Computed values

Crystal, System, Method, Remark, Result
Cu(CH3C(O)CHC(CH2)O)(P(CH3)3) adsorbed on Cu(111), -, rev-vdW-DF2, this method missed its lab check, "formation energy (against Cu(s), CH4(g), H2O(g), PH3(g) and H2(g)) 5.75 eV"
zinc blende cadmium sulfide, Clᵢ center, HSE06, a lower state may be missing; this method missed its lab check, highest stable charge 1 e; lowest stable charge -1 e
a-Al₂O₃ (7.2 OH/nm²), "reaction O-H* + MoOCl4 → O-MoOCl3* + HCl at a full inhibitor layer of ethanol (bound by EtOH + OH* → C2H5O* + H2O; 5.4 per nm²), less one molecule per cell,, in-plane cell area 1.11 nm²", r²SCAN+rVV10, "not checked against measurements; from a constrained structure, not a true saddle; one patch of a glass that a learned potential made; the slab has a lower form", "transition-state energy (relative to the separated reactants) 1.05 eV; activation barrier (from the adsorbed state) 1.92 eV; shift of the transition-state energy by the inhibitor (inhibited less uninhibited surface, each at its best site) 2.32 eV"
gas-phase dissociative electron attachment e⁻ + MoF5(NHMe) → MoF4(NHMe) + F⁻, -, PBE0-D3(BJ)//ωB97X-D3(BJ), not checked against measurements, thermochemical threshold energy at 0 K -0.04 eV